Simulation summary

compound; symmetry; system; theory; remark; result
HZO (HfZrO4); Pc; Cu_Hf, polar orthorhombic phase, Hf and Zr in alternate (001) planes, charge -3, atom: O with 1 Hf at 1.98 Å, 1 Zr at 2.05 Å and 1 Cu at 2.11 Å, 2.1 Å from the defect; PBEsol ΔSCF on r2SCAN geometries; such values missed their lab check; "O 1s XPS chemical shift vs. the equivalent site in the defect-free crystal -0.70 eV; ΔEB(O 1s) relative to the perfect-crystal O site average -0.93 eV"
alpha-quartz silicon dioxide; -; V_Si–S_O pair, charge -2, atom: O with 1 Si at 1.62 Å and 1 S at 1.71 Å, 1.4 Å from the defect; HSE06 ΔSCF on r2SCAN geometries; such values missed their lab check; O 1s core-electron binding energy shift (ΔCEBE) relative to the pristine lattice -2.23 eV
HfO2/SiO2 on strained Si0.75Ge0.25(001) lattice-matched in plane to Si; -; "O atom (bonded to 2 Si at 1.61 to 1.62 Å with an angle of 137°; 4.0 Å from the defect's centre; 2.1 Å into the amorphous SiO2 from the SiO2/HfO2 interface nearest the channel's upper face) at interstitial H (charge -1; 2.2 Å into the amorphous SiO2 from the Si0.75Ge0.25/SiO2 interface at the channel's upper face) in a stack"; PBEsol ΔSCF on HSE06 geometries; "atoms' shifts narrowly missed their lab check; one small model of the interface; the alloy is an ordered stand-in; includes a wider rearrangement of the stack; atoms move off their sites"; "ΔBE of O 1s (reference: mean line inside the a-SiO2 on top of the channel, defect absent) -0.02 eV; initial-state part of the O 1s shift (relative to the mean line inside the amorphous SiO2 on the channel's upper face without the defect) -0.11 eV; final-state (screening) part of the O 1s shift (relative to the mean line inside the amorphous SiO2 on the channel's upper face without the defect) 0.09 eV"
a-HfO2/a-SiO2 stack; -; "O atom (bonded to 3 Hf at 2.02 to 2.11 Å; 2.3 Å from the defect's centre; 1.2 Å into the amorphous HfO2 from the interface) at interstitial H (charge -1; 3.0 Å into the amorphous HfO2 from the interface) in a stack"; r2SCAN ΔSCF on HSE06 geometries; "atoms' shifts narrowly missed their lab check; one small model of the interface"; EB(O 1s, with defect) − EB(O 1s, same atom without defect) -0.60 eV